First-principles data

B3PW91 predicts that Na3LiSr2O4 [Cm, #8] (remark: doubtful: it includes the strain energy of another functional's geometry) has a ΔE_mix vs. P-3m1 Na2SrO2 and P-3m1 Li2SrO2 of 20.27 meV atom⁻¹.